Simulation summary

NaVF3 (Pnma) by r2SCAN+U -> mean Bader basin volume (Na) 8.1 Å³, mean Bader basin volume (V) 10.3 Å³, mean Bader basin volume (F) 14.1 Å³
LaAu2Bi (P63/mmc) by r2SCAN+rVV10 -> mean Bader basin volume (La) 21.8 Å³, mean Bader basin volume (Au) 24.6 Å³, mean Bader basin volume (Bi) 28.7 Å³
KTlSnF6 (P-31c) by r²SCAN -> mean Bader basin volume (K) 21.0 Å³, mean Bader basin volume (Tl) 33.5 Å³, mean Bader basin volume (Sn) 9.4 Å³, mean Bader basin volume (F) 17.8 Å³
Ta2Co2Au (P4/mbm) by r²SCAN -> mean Bader basin volume (Ta) 13.4 Å³, mean Bader basin volume (Co) 13.2 Å³, mean Bader basin volume (Au) 19.9 Å³
Ac2TcO5 (I4/m) by r²SCAN -> mean Bader basin volume (Ac) 21.5 Å³, mean Bader basin volume (Tc) 12.7 Å³, mean Bader basin volume (O) 14.8 Å³
K2Zn3SnAs4 (Cm) by r2SCAN+rVV10 -> mean Bader basin volume (K) 21.4 Å³, mean Bader basin volume (Zn) 16.3 Å³, mean Bader basin volume (Sn) 24.0 Å³, mean Bader basin volume (As) 32.5 Å³
Sc2NiSn2 (C2/m) by r²SCAN -> mean Bader basin volume (Sc) 12.6 Å³, mean Bader basin volume (Ni) 18.8 Å³, mean Bader basin volume (Sn) 29.0 Å³
Li2MnAlO4 (P21/c) by r2SCAN+U -> mean Bader basin volume (Li) 2.9 Å³, mean Bader basin volume (Mn) 9.0 Å³, mean Bader basin volume (Al) 3.4 Å³, mean Bader basin volume (O) 15.1 Å³
HoIr (Pm-3m) by r²SCAN -> mean Bader basin volume (Ho) 14.2 Å³, mean Bader basin volume (Ir) 24.6 Å³
La2Ni3P4 (P-4m2) by r²SCAN -> mean Bader basin volume (La) 19.4 Å³, mean Bader basin volume (Ni) 12.2 Å³, mean Bader basin volume (P) 18.7 Å³
Y6NiZn5 (Cmmm) by r²SCAN -> mean Bader basin volume (Y) 17.2 Å³, mean Bader basin volume (Ni) 27.0 Å³, mean Bader basin volume (Zn) 26.7 Å³
Ba3Au3Zn8 (Immm) by r²SCAN -> mean Bader basin volume (Ba) 28.9 Å³, mean Bader basin volume (Au) 28.5 Å³, mean Bader basin volume (Zn) 19.6 Å³
HfRh4Ga3 (P4/mmm) by r²SCAN -> mean Bader basin volume (Hf) 11.9 Å³, mean Bader basin volume (Rh) 17.1 Å³, mean Bader basin volume (Ga) 11.7 Å³
CaAl2Br8 (C2/m) by r2SCAN+rVV10 -> mean Bader basin volume (Ca) 13.9 Å³, mean Bader basin volume (Al) 5.3 Å³, mean Bader basin volume (Br) 41.5 Å³
MgHfAu2 (Fm-3m) by r²SCAN -> mean Bader basin volume (Mg) 5.7 Å³, mean Bader basin volume (Hf) 13.8 Å³, mean Bader basin volume (Au) 27.0 Å³
TiVO4 (C2221) by r2SCAN+U -> mean Bader basin volume (Ti) 6.9 Å³, mean Bader basin volume (V) 7.0 Å³, mean Bader basin volume (O) 13.4 Å³
Au6In2Sn (C2/m) by r²SCAN -> mean Bader basin volume (Au) 21.4 Å³, mean Bader basin volume (In) 16.9 Å³, mean Bader basin volume (Sn) 18.1 Å³
Y2IrPd3Ge4 (P-4m2) by r²SCAN -> mean Bader basin volume (Y) 15.7 Å³, mean Bader basin volume (Ir) 21.8 Å³, mean Bader basin volume (Pd) 20.0 Å³, mean Bader basin volume (Ge) 16.8 Å³
Mn3CoAsP3 (Pm) by r²SCAN -> mean Bader basin volume (Mn) 9.7 Å³, mean Bader basin volume (Co) 10.2 Å³, mean Bader basin volume (As) 16.5 Å³, mean Bader basin volume (P) 15.5 Å³
ScPSe2S2 (P-1) by r2SCAN+rVV10 -> mean Bader basin volume (Sc) 10.8 Å³, mean Bader basin volume (P) 12.1 Å³, mean Bader basin volume (Se) 31.2 Å³, mean Bader basin volume (S) 29.4 Å³
Y2MgRhO6 (R3) by r²SCAN -> mean Bader basin volume (Y) 12.7 Å³, mean Bader basin volume (Mg) 4.4 Å³, mean Bader basin volume (Rh) 10.8 Å³, mean Bader basin volume (O) 12.8 Å³
K2PaU2Se6 (C2/m) by r2SCAN+rVV10 -> mean Bader basin volume (K) 22.2 Å³, mean Bader basin volume (Pa) 21.8 Å³, mean Bader basin volume (U) 22.4 Å³, mean Bader basin volume (Se) 39.4 Å³
Pt7Ag4 (Cm) by r²SCAN -> mean Bader basin volume (Pt) 16.7 Å³, mean Bader basin volume (Ag) 14.5 Å³
La2Ir4AuSn3 (P-4m2) by r²SCAN -> mean Bader basin volume (La) 21.7 Å³, mean Bader basin volume (Ir) 24.0 Å³, mean Bader basin volume (Au) 21.3 Å³, mean Bader basin volume (Sn) 18.4 Å³